Simulation summary

1. ZrTi4 (I4/m): r2SCAN interband imaginary permittivity ε″ at 3 eV 16, interband imaginary permittivity ε″ at 5 eV 7.6
2. In₂AuTe (#31): r2SCAN+rVV10 interband imaginary permittivity ε″ at 0.5 eV 33, interband imaginary permittivity ε″ at 0.75 eV 38, interband imaginary permittivity ε″ at 1 eV 42, interband imaginary permittivity ε″ at 1.25 eV 32, interband imaginary permittivity ε″ at 1.5 eV 30, interband imaginary permittivity ε″ at 2 eV 23
3. Ag₃Mg₂ (#139): r2SCAN interband imaginary permittivity ε″ at 0.5 eV 71, interband imaginary permittivity ε″ at 0.75 eV 32, interband imaginary permittivity ε″ at 1 eV 13, interband imaginary permittivity ε″ at 1.25 eV 7.2, interband imaginary permittivity ε″ at 1.5 eV 5.3, interband imaginary permittivity ε″ at 2 eV 6.7
4. ZrAsH (#187): r2SCAN interband imaginary permittivity ε″ at 0.5 eV 6.2, interband imaginary permittivity ε″ at 0.75 eV 5.5, interband imaginary permittivity ε″ at 1 eV 5.4, interband imaginary permittivity ε″ at 1.25 eV 6.9, interband imaginary permittivity ε″ at 1.5 eV 9.6, interband imaginary permittivity ε″ at 2 eV 14